## single gas-phase pair of neutral Se and Mo atoms, zero of energy at infinitely separated atoms, lowest electronic state obtained
scalar-relativistic CCSD(T) results
remark: not checked against measurements
pair potential V(r) at r = 0.45 Å: 3033.6 eV
pair potential V(r) at r = 0.5 Å: 2201.1 eV
pair potential V(r) at r = 0.6 Å: 1164.5 eV
pair potential V(r) at r = 0.7 Å: 670.8 eV
pair potential V(r) at r = 0.8 Å: 413.5 eV
pair potential V(r) at r = 0.9 Å: 264.2 eV

## gaseous SnBr3I, name: tribromoiodotin
ωB97M-V without VV10//ωB97X-D3(BJ) results
remark: not checked against measurements
mean static electronic polarisability: 20.8 Å3

## O6 Pb2 Ti1 Zr1 in R3m, As_i
r²SCAN with HSE06 band edges results
remark: a lower state may be missing; an unsure finite-size correction; the host's gap is unsure
transition level (5+/3+) above E_v: 1.71 eV
transition level (5+/3+) below E_c: 2.17 eV

## In-Ga-Zn oxide (amorphous, 5:1:3 metal atomic ratio), In atom (neighbours O at 2.03, 2.05, 2.10 and 2.12 Å; nearest metal In at 3.18 Å; 2.35 Å from the defect) at an O vacancy (charge +1; the missing O was bonded to 4 In; nearest metals In at 2.0 Å, In at 2.3 Å, In at 2.4 Å, In at 2.6 Å and In at 3.7 Å)
LAK on r²SCAN geometries results
remark: a learned potential made the glass; it may ionize in a larger cell; this form is never the stable one in HSE06
s-orbital spin population in the atom's PAW sphere: 0.003 electrons
p spin population ρ_p inside the atom's PAW sphere: 0.000 electrons
d component of the site-projected spin magnetisation (PAW sphere): 0.003 electrons

## splitting of a free TiCl3(OH) molecule into neutral TiCl2(OH) and Cl fragments
PBE0-D3(BJ)//ωB97X-D3(BJ) results
remark: not checked against measurements
D_0: 3.87 eV

## one N2 molecule on free-standing graphene with a ten-atom hole (two fused rings) whose 8 rim atoms each carry one H
rev-vdW-DF2 on r²SCAN+rVV10 geometries results
remark: r2SCAN+rVV10 missed its lab check on the few such cases measured
E_ad at the equilibrium physisorption distance (negative means bound): -0.112 eV

## amorphous In-Zn oxide (In:Zn = 1:5), O atom (bonded to 4 Zn; 3.40 Å from the defect) at an O vacancy (charge +2; the missing O was bonded to 4 Zn; nearest metals Zn at 2.1 Å, Zn at 2.5 Å, Zn at 2.6 Å, Zn at 2.7 Å and Zn at 3.7 Å)
r²SCAN results
remark: not checked against measurements; a learned potential made the glass; includes a lasting rearrangement of the glass; without the cell's charged background, about 0.2 eV higher per unit of positive charge; with the core hole its sign may differ
ΔE_B(O 1s, initial state) with respect to the pristine-film O average: 0.47 eV
O 1s binding energy shift in the initial-state approximation, relative to the same atom without the defect: 0.40 eV

## Hf1 O2 in P2_1/c, baddeleyite-type, a < b < c setting, β = 100°, [010] compression with zero transverse and shear stresses
r²SCAN results
strain perpendicular to both the compression axis and [100] at 0.8% axial shortening: 0.4 %
strain perpendicular to both the compression axis and [100] at 2% axial shortening: 1.0 %
strain perpendicular to both the compression axis and [100] at 4% axial shortening: 1.7 %
strain perpendicular to both the compression axis and [100] at 6% axial shortening: 2.3 %
strain perpendicular to both the compression axis and [100] at 8% axial shortening: 2.9 %
strain perpendicular to both the compression axis and [100] at 9% axial shortening: 3.4 %

## SiO2-covered Si3N4 (model 2), N atom (bonded to 3 Si at 1.71 to 1.78 Å; 1.8 Å from the defect's centre; 0.6 Å into the amorphous Si3N4 from the interface) at a Si dangling bond (backed by three N) (charge 0; spin moment 1 μB; 2.3 Å into the amorphous Si3N4 from the interface) in a stack
HSE06 results
remark: one small model of the interface
ground-state N partial charge from intrinsic atomic orbitals: -1.12 e

## the reaction cyclo[CH(SiH2)CHCHCHCH]* → (Cp)* + SiH2* on Si-terminated TiSi(210) (axes b < c < a)
optB88-vdW//rev-vdW-DF2 results
remark: the same calculation in rev-vdW-DF2 missed its lab check; the saddle is mainly another motion than the bond's breaking
transition-state energy relative to the adsorbed reactant: 0.47 eV

## acid dissociation [Ga(H2PO4)(H2O)5]²⁺ ⇌ [Ga(H2PO4)(OH)(H2O)4]⁺ + H⁺ in water, ligand, in any protonation state: phosphate
r²SCAN-D4/SMD//B3LYP-D4 with no outer waters and a literature proton hydration energy results
remark: the same calculation in ωB97M-V/SMD missed its lab check; the method's mean absolute error on like measurements is 4.0 log units
pK_a at 25 °C: -0.6

## gas-phase dissociative electron attachment e⁻ + InMe3(py) → InMe2(py)⁻ (as loosely held pieces) + CH3, py: pyridine
PBE0-D3(BJ)//ωB97X-D3(BJ) results
remark: not checked against measurements
reaction threshold energy from thermochemistry at 0 K: 1.82 eV

## Er-doped wurtzite GaN with Er on 8.33% of cation sites, stress-free, Ga44Er4N48 SQS supercell, one configuration
r²SCAN+rVV10 results
remark: not checked against measurements
longitudinal wave velocity along the c axis at constant electric displacement: 7.32 km s⁻¹

## Al7 Ga1 N8 in Cm, Ni_i, atomically ordered alloy
DD-RSH-CAM results
remark: a lower state may be missing; this method missed its lab check
highest thermodynamically stable charge state: 2 e

## In-Ga-Zn oxide (amorphous, 4:2:3 metal atomic ratio), O atom (bonded to 2 In and 2 Ga; 2.92 Å from the defect) at an O vacancy (charge +2; the missing O was bonded to 2 In and 2 Ga; nearest metals Ga at 2.3 Å, In at 2.3 Å, Ga at 2.6 Å, In at 2.6 Å and In at 3.4 Å)
r²SCAN results
remark: such values missed their lab check; a learned potential made the glass
oxygen-17 quadrupolar coupling C_Q: 2.28 MHz
EFG asymmetry parameter η: 0.23

## monoclinic P21/c Hf0.5Zr0.5O2 with 18.8% cation-site Bi doping and 4.69% of O sites vacant for charge compensation, stress-free, Hf13Zr13Bi6O61 SQS supercell, one configuration
HSE06 on r²SCAN+rVV10 geometries results
remark: not checked against measurements
computed E_gap (counting any defect levels): 3.5 eV

## Ru(0001), with a quarter layer of O in hcp hollows (2×2), surface Ru atom (bonded to 9 Ru, and to Cl of the adsorbate; 1.2 Å below the adsorbate-free surface's top heavy atom; one of 2 alike) beside intact adsorbed InCl3, coverage 0.99 per nm²
PBEsol ΔSCF on r²SCAN+rVV10 geometries results
remark: its lab check passed, but had no case like this; partly dissociated, with a bond stretched by over 18%; at best metastable, as a reacted form is lower
Ru 3d5/2 binding energy (referenced to the Fermi level, calibrated to one measured line): 279.75 eV
Ru 3d5/2 binding energy shift relative to the substrate peak: -0.24 eV

## tellurium-doped HfO2 in the polar Pca2_1 phase, Te on 3.12% of cation sites, σ = 0, Hf31TeO64 SQS (one configuration), monodomain, direction 1 = longest axis, direction 3 = +P defined from the fluorite structure
PBEsol results
remark: not checked against measurements
piezoelectric tensor component e33: -1.21 C/m²
piezoelectric tensor component e31: -1.58 C/m²
piezoelectric tensor component e32: -1.35 C/m²
piezoelectric tensor component e15: -0.25 C/m²
piezoelectric tensor component e24: 0.64 C/m²

## bare Mo(110) surface relative to amorphous SiO2 with 4.1 OH nm⁻², initial uptake of tricarbonyl(trimethylenemethane)ruthenium after the inhibitor pyridine (100 Pa; a full layer wherever it stays), precursor pressure at the surface 10 Pa
transition-state theory on rev-vdW-DF2//r²SCAN+rVV10 (no better than guessing on published processes) results
remark: this method missed its lab check on sticking probabilities; first steps on ideal surfaces, not a film's selectivity; one patch of a glass that a learned potential made; the reference surface relaxed to a lower form; the slab has a lower form; this approach missed its lab check on selectivity; uptake on Mo(110) may be too high
log10 of the uptake rate ratio of Mo(110) to SiO2 at 150 °C: -20.5

## elementary step MoO(C2H5)Cl2* + * → MoOCl2* + C2H5* on Mo(110)
rev-vdW-DF2 results
remark: the saddle is mainly another motion than the bond's breaking; further bonds break past the saddle
Mo-C separation at the saddle point for the dissociating bond: 2.63 Å
magnitude of the TS imaginary frequency with the slab atoms held fixed: 62 cm⁻¹
net charge on the adsorbate at the saddle point (Bader partitioning): -2.03 e
E_ZPE(TS) − E_ZPE(IS): -0.02 eV

## bare tungsten(110), reaction Hf(NMe2)4 → Hf(NMe2)3* + NMe2* (Hf(NMe2)4 = tetrakis(dimethylamido)hafnium) at a full inhibitor layer of HCOOH (bound by HCOOH → CHO2* + ½ H2; 7.4 per nm²), cell footprint 1.48 nm², gas pressure set to 10 Pa
transition-state theory on rev-vdW-DF2//r²SCAN+rVV10 results
remark: not checked against measurements; from a constrained structure, not a true saddle; the final products' energy is unknown; the inhibitors move aside, over an unknown barrier; with estimated vibrations
log10 of the net rate per site in s⁻¹ at 150 °C, for this reaction in the absence of competing ones: -40.3
log10 of the net rate per site in s⁻¹ at 250 °C, for this reaction in the absence of competing ones: -33.9
log10 of the net rate per site in s⁻¹ at 350 °C, for this reaction in the absence of competing ones: -29.6

## P42/nmc-phase HfO2 whose cation sites are 3.12% Mg and whose O sites are 1.56% vacant, the vacancies compensating the dopant, polar-phase (001) in-plane lattice, ε_∥ = 0%, this phase in its lowest-energy epitaxial orientation, single quasirandom Hf31MgO63 supercell
LDA results
remark: the same calculation in r2SCAN+rVV10 missed its lab check; the tetragonal cell is distorted, and is tetragonal only on average
relative energy with respect to the ferroelectric Pca2_1 film: 54.8 meV per formula unit

## H-saturated Si(100)-2×1 (two H per dimer, one on each Si), band of the umbrella of CH3 bonded to C (one mode per cell) at the reacting site after the step Si-H* + Si(nPr)(OMe)3 → Si-Si(nPr)(OMe)2* + MeOH, 1.2 nm² per periodic cell
r²SCAN+rVV10 results
remark: the product may have lower forms
vibrational frequency in the harmonic approximation: 1390 cm⁻¹

## β-ZrF4(100), reaction Zr(CH3)* + F* + Al(CH3)3(g) → Zr(CH3)2* + AlF(CH3)2(g) at a top Zr atom (originally bonded to 6 F), 1.54 nm² cell
ωB97M-V//r²SCAN+rVV10 results
remark: not checked against measurements
ΔE_uptake of the ligand: 0.41 eV

## amorphous InGaZnO4 (cooled at 3 K/ps), In atom (bonded to 5 O at 2.07 to 2.24 Å), defect-free, quenched sample 1
r²SCAN with semicore states results
remark: such values missed their lab check, which had only other elements; a learned potential made the glass
C_Q (e²qQ/h) of ¹¹⁵In: -158 MHz

## AlFI3 adsorbed on the Al-terminated Al3Ti(110) surface
optB88-vdW//rev-vdW-DF2 results
remark: the same calculation in rev-vdW-DF2 missed its lab check
ΔE_form (ref. Al(s), HF(g), HI(g), H2(g)): -6.60 eV

## one Y atom on free-standing graphene with a divacancy whose 4 rim atoms are replaced by N
RPBE on r²SCAN+rVV10 geometries results
remark: the same calculation in r2SCAN+rVV10 missed its lab check
depth of the deepest binding site below the free-atom energy (positive if bound): 7.26 eV
transition-state energy for penetration relative to the free atom: -5.00 eV
energy relative to an adatom on the pristine sheet at its deepest site: -6.31 eV
saddle-point energy for permeation through the sheet, relative to an adatom on the pristine sheet: -4.05 eV

## In-Zn-O in the amorphous phase (In:Zn at. ratio 1:3), Zn atom (bonded to 5 O; to 4 O without the defect; 3.38 Å from the defect) at an O vacancy (charge +2; the missing O was bonded to 1 In and 3 Zn; nearest metals Zn at 2.0 Å, Zn at 2.3 Å, In at 2.6 Å, Zn at 2.7 Å and Zn at 3.3 Å)
r²SCAN results
remark: not checked against measurements; a learned potential made the glass; without the cell's charged background, about 0.2 eV higher per unit of positive charge; with the core hole its sign may differ
ΔE_B(Zn 1s, initial state) with respect to the pristine-film Zn average: -0.36 eV
Zn 1s binding energy shift in the initial-state approximation, relative to the same atom without the defect: -0.13 eV

## gaseous ZrCp2Cl2, name: dichlorobis(cyclopentadienyl)zirconium
ωB97X-D3(BJ) results
∠Cp–Zr–Cp: 129 degrees

## substitutional Cl at the O site in a-InGaZnO with In:Ga:Zn = 1:2:1, O site originally coordinated by three Zn at 1.93, 1.94 and 2.01 Å and one Ga at 2.02 Å
HISS results
remark: a learned potential made the glass; not checked against measurements; one site in one model
reaction energy ΔE for V_O (charge 0) + ½Cl2 → filled site (charge +1) with E_F at the conduction band minimum (negative if favourable): -2.77 eV
reaction energy ΔE for V_O (charge +2) + ½Cl2 → filled site (charge +1) with E_F at the conduction band minimum (negative if favourable): -3.04 eV

## an O vacancy near the interface of amorphous Al2O3 on amorphous In3GaZn2O8, 1.4 Å into the amorphous In3GaZn2O8 from interface 2, at a site bonded to 1 Ga + 2 In + 1 Zn
HISS results
remark: one site in one model; a metastable level in HSE06; the glass itself may hold the carrier; not converged with the cell's size; a lower structure may be missing; the same calculation in HSE06 missed its lab check
+2/+1 CTL referenced to the VBM of amorphous In3GaZn2O8: 3.19 eV

## H-covered GaN(0001), reaction Mg(C5H5)2(g) + H* → MgC5H5* + C5H6(g) (exchange with a surface group; the molecule's C atom bonds to the surface group's H atom, and the rest of the molecule stays on the surface) at a surface Ga atom, H on three top atoms in four, 1.05 nm² cell
r²SCAN+rVV10 results
remark: not checked against measurements; other bonds change too
overall energy barrier including desorption (largest rise from any state to a later one): 2.08 eV